{"compound": "the gas-phase dissociation YPhCl2 → YCl2 + Ph", "method": "CCSD(T)//ωB97X-D3(BJ)", "remark": "not checked against measurements", "bond dissociation energy at 0 K [eV]": 3.52}
{"compound": "metallic rhodium (Rh)", "space_group": "Fm3̄m, #225", "system": "adsorbed atomic N on the (111) surface, unreconstructed (332) vicinal face with 12.3 Å terraces, close-packed B ledges (triangular microfacets) decorated with one nitrogen atom per 8.0 Å, each attached to 2 Rh of the ledge's top edge", "method": "DFT-PBEsol", "height above the unrelaxed step edge [Å]": 0.97, "offset from the unrelaxed step edge towards the lower terrace [Å]": 0.45, "shortest N-Rh distance [Å]": 1.79}
{"compound": "a-SiO₂ functionalized with OH at 4.1 groups/nm²", "system": "F atom (in a molecule with no bond to the surface; bonded to Si; accepting an H bond from O) of intact adsorbed SiMe3F, areal coverage of 0.69 per square nanometer", "method": "PBEsol ΔSCF on r2SCAN+rVV10 geometries", "remark": "its lab check passed, but had no case like this; one small patch, and a learned potential made the glass; the surface is metastable, as it has a lower form", "core-level F 1s binding energy (from the vacuum level of the adsorbate-free surface, calibrated to one measured line) [eV]": 691.60}
{"compound": "m-zirconium oxide", "system": "pair made of a substitutional Si impurity at the Zr site and a substitutional C impurity at the O site, charge +3, at a 3-fold site of O, C1 symmetry, local vibrational mode: the 2nd highest of 3, mainly a stretch of O-C", "method": "DFT-r2SCAN", "remark": "its lab check passed, but had no case like this", "harmonic wavenumber [cm-1]": 1079, "harmonic wavenumber (¹³C in place of ¹²C at the defect's C) [cm-1]": 1051, "harmonic wavenumber (³⁰Si in place of ²⁸Si at the defect's Si) [cm-1]": 1078, "harmonic wavenumber (¹⁸O in place of ¹⁶O at an O 1.38 Å from the defect's C) [cm-1]": 1065}
{"compound": "Cl-covered Ge(001)-2×1", "system": "reaction AsH3(g) + Cl* → AsH2* + HCl(g) (exchange with a surface group; the two bonds swap partners) at a surface Sn atom next to Ge, 2.56 nm² cell", "method": "ωB97M-V//r2SCAN+rVV10", "remark": "not checked against measurements", "adsorption energy before reaction (negative if bound) [eV]": -0.26, "reaction energy (from the separated reactants to the separated products) [eV]": -0.14, "reaction energy (from the separated reactants to the adsorbed products, before desorption) [eV]": -0.26, "desorption energy of the gaseous product [eV]": 0.12}
{"compound": "sublimation Ga2(C4H7O3)2(Me)4(s) → Ga2(C4H7O3)2(Me)4(g) (C4H7O3 has SMILES COC(=O)C(C)[O-])", "system": "molecular crystal, P21, Z = 2 (primitive cell)", "method": "rev-vdW-DF2", "remark": "this method missed its lab check on differences between like compounds", "change in zero-point energy on sublimation [kJ/mol]": -4.7}
{"compound": "amorphous In-Ga-Zn oxide (In:Ga:Zn = 1:1:2)", "system": "Ga atom (neighbours O at 1.87, 1.91 and 1.91 Å; nearest metal Zn at 2.89 Å; 3.44 Å from the defect) with the most spin in its sphere at an O vacancy holding one H (charge 0; as H on metal; the missing O was bonded to 2 Ga and 1 Zn; nearest metals Ga at 1.5 Å, Zn at 2.0 Å, In at 3.0 Å, Zn at 3.2 Å and Zn at 3.3 Å)", "method": "DFT-r2SCAN", "remark": "a learned potential made the glass; this form is never the stable one in HSE06", "net s spin on the atom (in its PAW sphere) [electrons]": 0.167, "net p spin on the atom (in its PAW sphere) [electrons]": 0.117, "net d spin on the atom (in its PAW sphere) [electrons]": 0.004}
{"compound": "clean (0001) facet of α-Al₂O₃", "system": "reaction Al* + B(CH3)3(g) → [1 B in Al's place]* + Al(CH3)3(g) at a top Al atom (originally bonded to 3 O), 1.37 nm^2 surface supercell", "method": "rev-vdW-DF2//r2SCAN+rVV10", "remark": "not checked against measurements", "reaction energy of the conversion [eV]": 0.68}
{"compound": "amorphous indium gallium zinc oxide with an atomic ratio of In:Ga:Zn = 1:3:6", "system": "Ga atom (bonded to 4 O; 3.52 Å from the defect) at interstitial H (charge +1; as a hydroxyl; nearest metals Ga at 2.5 Å, Zn at 2.6 Å, In at 3.0 Å, Zn at 3.0 Å and Zn at 3.1 Å)", "method": "HSE06 on r2SCAN geometries", "remark": "such values missed their lab check; a learned potential made the glass", "quadrupole coupling C_Q of ⁷¹Ga [MHz]": -14.3}
{"compound": "4H-SiC", "space_group": "P63mc", "system": "interstitial Mo, 4H polytype, charge +1, spin 1/2, about C3v symmetry, nucleus: Mo with 6 Si at 2.19 to 2.57 Å and 6 C at 2.19 to 2.31 Å, part of the defect and with the most spin", "method": "DD-PBE0 on HSE06 geometries", "remark": "not checked against measurements", "quadrupole coupling eQVzz/h of ⁹⁵Mo [MHz]": -4.10}
{"compound": "amorphous indium gallium zinc oxide with an atomic ratio of In:Ga:Zn = 10:1:1", "system": "O atom (bonded to 3 In; 2.61 Å from the defect) at an O vacancy with one H 2.5 Å away (charge -1; as H on metal; the missing O was bonded to 3 In and 1 Ga; the metals nearest to the vacant site are Ga at 1.6 Å, In at 2.1 Å, In at 2.2 Å, In at 2.4 Å and In at 3.6 Å)", "method": "DFT-r2SCAN", "remark": "not checked against measurements; a learned potential made the glass; the structure isn't a minimum in HSE06; metals trap two of the electrons, and in HSE06 such forms are almost never as stable as charge +1; without the cell's charged background, about 0.2 eV higher per unit of positive charge; with the core hole its sign may differ", "initial-state O 1s binding-energy shift (relative to its element's mean in the defect-free film) [eV]": -0.24, "initial-state O 1s binding-energy shift (relative to the same atom without the defect) [eV]": -0.07}
{"compound": "elemental ruthenium (Ru)", "space_group": "P6₃/mmc, #194", "system": "Al-O pair (Al on Ru's site and interstitial O), 96-site supercell, pair separation 3.15 Å, 2 common host neighbors, O coordinated by 4 Ru", "method": "PBEsol on rescaled r2SCAN geometries", "remark": "not checked against measurements; may not be converged with the k-mesh", "binding energy (positive if they attract) [eV]": 0.055}
{"compound": "wurtzite AlN", "space_group": "P63mc", "system": "Be on Al's site next to interstitial H, charge -1, spin 1/2, about Cs symmetry", "method": "DD-PBE0 on HSE06 geometries", "remark": "this charge is never the stable one", "net spin on all the Al atoms [electrons]": 0.09, "net spin on all the Be atoms [electrons]": 0.00, "net spin on all the H atoms [electrons]": 0.53, "net spin on all the N atoms [electrons]": 0.39}
{"compound": "amorphous In-Ga oxide (In:Ga = 1:5)", "system": "H atom (neighbours Ga at 1.58 Å (which has 3 O), Ga at 2.19 Å (5 O); nearest O at 2.62 and 2.66 Å) at an O vacancy holding one H (charge -1; as H on metal; the missing O was bonded to 3 Ga; nearest metals Ga at 2.0 Å, Ga at 2.2 Å, Ga at 2.2 Å, Ga at 3.4 Å and In at 3.5 Å)", "method": "LAK on r2SCAN geometries", "remark": "such values missed their lab check, which had only other elements; a learned potential made the glass; it may ionize in a larger cell; metals trap two of the electrons, and in HSE06 such forms are almost never as stable as charge +1", "quadrupole coupling C_Q of ²H [MHz]": 0.085, "field-gradient asymmetry η": 0.08}
{"compound": "gaseous RuH4", "system": "name: ruthenium tetrahydride", "method": "binary-encounter-Bethe (BEB) theory on G0W0 levels//ωB97X-D3(BJ)", "remark": "not checked against measurements", "peak total electron-impact ionization cross section [Å²]": 9.02, "electron energy at the peak of the ionization cross section [eV]": 68}
{"compound": "amorphous In-Zn mixed oxide with a molar In-to-Zn ratio of 1:5", "system": "O atom (bonded to 2 In and 2 Zn at 1.95 to 2.49 Å), defect-free, melt-quenched sample 6", "method": "DFT-r2SCAN", "remark": "such values missed their lab check; a learned potential made the glass; the sign means little, as η is near 1", "quadrupole coupling C_Q of ¹⁷O [MHz]": 1.90, "field-gradient asymmetry η": 0.93}
{"compound": "monoclinic HfO2", "space_group": "P21/c", "system": "Sc on Hf's site next to Sc on Hf's site, charge 0", "method": "DFT-r2SCAN", "Bader charge of Hf (one atom 4.2 Å from the defect's centre) [e]": 2.65, "Bader charge of Hf (one atom 4.4 Å from the defect's centre) [e]": 2.65, "Bader charge of Hf (one atom 4.5 Å from the defect's centre) [e]": 2.65, "Bader charge of O (one atom 5.4 Å from the defect's centre) [e]": -1.34, "Bader charge of O (one atom 5.7 Å from the defect's centre) [e]": -1.30}
{"compound": "CuAl2", "space_group": "I4/mcm", "system": "randomly placed Sn atoms on Al sites, 6.2 per 100 lattice sites, or 9% of the Al sites", "method": "DFT-PBEsol", "density of states at the Fermi level [states/(eV atom)]": 0.32}
{"compound": "Al(CH₃)₃ adsorbed at Al/Ni-terminated NiAl(110) with 3.0 nm⁻² of pre-adsorbed Me-amd", "system": "1.64 nm² cell, Me-amd: N,N'-dimethylacetamidinate", "method": "r2SCAN+rVV10//rev-vdW-DF2", "remark": "the same calculation in rev-vdW-DF2 missed its lab check on clean surfaces; the clean surface's cell may differ in width; it binds differently on the clean surface", "change in adsorption energy from the clean surface (positive if weaker) [eV]": 0.57}
{"compound": "CH₂N(CH₂)CH₂CH₂N adsorbed on CoSi₂(110) exposing both Co and Si atoms", "method": "RPBE//rev-vdW-DF2", "remark": "the same calculation in rev-vdW-DF2 missed its lab check", "formation energy (against CH4(g), NH3(g) and H2(g)) [eV]": 5.63}
{"compound": "amorphous In-Ga-Zn oxide (In:Ga:Zn = 4:1:1)", "system": "O atom (bonded to 2 In, 1 Ga and 1 Zn; 3.49 Å from the defect) at an O vacancy holding one H (charge -1; as H on metal; the missing O was bonded to 2 In, 1 Ga and 1 Zn; nearest metals In at 1.7 Å, Ga at 1.8 Å, Zn at 2.3 Å, In at 2.5 Å and Zn at 3.8 Å)", "method": "LAK on r2SCAN geometries", "remark": "such values missed their lab check; a learned potential made the glass; metals trap two of the electrons, and in HSE06 such forms are almost never as stable as charge +1", "quadrupole coupling C_Q of ¹⁷O [MHz]": 2.07}
{"compound": "S substituting for O near the interface of amorphous HfO₂ on single-layer MoS₂", "system": "1.4 Å deep in the a-HfO₂ layer measured from interface 2, bonded to 3 Hf", "method": "HISS", "remark": "one site in one model; a metastable level in HSE06; a nearby site is lower; a lower state of another sort isn't counted; includes a wider rearrangement of the stack; the same calculation in HSE06 missed its lab check", "transition level above valence band of monolayer MoS2 (+3/+2) [eV]": 0.33}
{"compound": "Ca/Hf co-doped SrTiO₃ perovskite (6 Ca replacing Sr and 6 Hf replacing Ti per 8 f.u.)", "system": "single-domain crystal at 0 K modeled by one zero-stress SQS, strain held fixed, space group P1, pseudocubic lattice constants a ≤ b ≤ c", "method": "r2SCAN+rVV10 with PBEsol's Born charges and ε∞", "remark": "this method missed its lab check; the perovskite cell's tilts and polarity may come from its cation order; the cell is polar, so this may be a frozen ferroelectric's response; omits the quantum motion that keeps real SrTiO3 non-polar", "lowest principal static permittivity": 26.0, "middle principal static permittivity": 35.2, "highest principal static permittivity": 46.9}
{"compound": "F adatom on SiCl-precovered, Si-terminated TaSi₂(101̄2) (2.6 SiCl per nm²)", "system": "cell cross-section 1.53 nm^2", "method": "rev-vdW-DF2", "shortest bond from adsorbate F to surface Si [Å]": 1.63}
{"compound": "wurtzite ZnO with In on 8.33% of the cation sites and compensating vacancies on 4.17% of the cation sites", "system": "stress-free, one quasi-random Zn42In4O48 cell, lowest unconstrained path found for polarization reversal in 48 formula units", "method": "DFT-r2SCAN", "remark": "not checked against measurements", "switching barrier [meV per formula unit]": 42.1}
{"compound": "short-circuited capacitor of tetragonal P4mm BaTiO₃ (001) between a SrO-terminated SrRuO₃(001) bottom electrode and an Al(001) top electrode", "system": "TiO₂-ended film 17 cation planes thick, cubic perovskite SrRuO₃ and fcc Al in-plane matched to the film, abrupt single-domain, polarization pointing down", "method": "r2SCAN+rVV10", "remark": "not checked against measurements; an electrode reconstructed", "out-of-plane strain in the film's middle (relative to the bulk at the same in-plane lattice) [%]": 0.3}
{"compound": "NiCl₂* decomposition to NiCl* + Cl* over Ni/Si-terminated NiSi(111) with 2.6 atoms/nm² of predeposited silicon", "system": "cell cross-section 1.16 nm^2", "method": "r2SCAN+rVV10//rev-vdW-DF2", "remark": "the same calculation in rev-vdW-DF2 missed its lab check on clean surfaces' barriers", "reverse activation barrier from the separately adsorbed products [eV]": 0.86, "energy of the transition state relative to the gas-phase reactant [eV]": -3.19, "energy of the transition state less that on the clean surface, both relative to the gas [eV]": 0.61}
{"compound": "aqueous cleavage of the Si-C bond of SiH-CH2 at a corner of the cage Si4(CH2)6, whose other corners bear H (a cluster model of SiC) by F⁻", "system": "3 extra explicit H2O, [etchant] = 1 M, associative pathway", "method": "ωB97M-V/SMD//B3LYP-D4", "remark": "this method missed its lab check", "Gibbs energy of the reactant complex relative to the separated reactants (25 °C) [kJ/mol]": 35.0, "Gibbs energy of the first transition state relative to the separated reactants (Si-F forms, 25 °C) [kJ/mol]": 125.3, "Gibbs energy of the intermediate relative to the separated reactants (adduct, 25 °C) [kJ/mol]": 116.8, "Gibbs energy of the product complex relative to the separated reactants (25 °C) [kJ/mol]": 20.7}
{"compound": "the first transition state in the aqueous cleavage of the Si-O bond of Si(OSiH3)F2-OSiH3 (a cluster model of SiO2) by HF2⁻", "system": "no further explicit waters, etchant at 1 mol/L, associative path; at this point: Si-F forms", "method": "B3LYP-D4/C-PCM", "Si-O distance (bond to the leaving group) [Å]": 1.608, "magnitude of the imaginary frequency [cm-1]": 95, "Si-F distance (forming bond) [Å]": 2.418, "angle between the forming bond and the bond to the leaving group [degrees]": 79}
{"compound": "hexagonal lanthanum(III) oxide", "system": "substitutional Co impurity at the La site, charge 0, spin 2, about Cs symmetry, nucleus: O with 1 Co at 1.83 Å and 3 La at 2.54 to 2.61 Å, 1.83 Å from the atom with the most spin, mean of 2 alike", "method": "PBEsol on HSE06 geometries", "isotropic ¹⁷O hyperfine coupling a [MHz]": -9.07, "axial ¹⁷O hyperfine coupling b (A∥ = a + 2b) [MHz]": -1.45, "quadrupole coupling eQVzz/h of ¹⁷O [MHz]": -1.82, "net spin on the atom (in its Voronoi cell) [electrons]": 0.319}
{"compound": "reaction SiCl* → Cl* + Si* on Si-terminated tetragonal WSi2(112) precovered with 14.5 Si per nm²", "system": "cell cross-section 1.24 nm^2", "method": "optB88-vdW//rev-vdW-DF2", "remark": "the same calculation in rev-vdW-DF2 missed its lab check on clean surfaces' barriers; the surface itself rearranges; the search may have missed a lower arrangement of the layer", "reverse activation barrier from the separately adsorbed products [eV]": 1.27, "energy of the transition state less that on the clean surface, both relative to the gas [eV]": 0.13}
{"compound": "encounter complex of Ti(CH₃)Cl₃ and HN(CH₃)₂ in the gas-phase protolysis yielding Ti(N(CH₃)₂)Cl₃ and CH₄", "system": "singlet spin state", "method": "r2SCAN-D4//ωB97X-D3(BJ)", "remark": "not checked against measurements", "enthalpy at 298 K relative to the separated reactants [kJ/mol]": -67.9}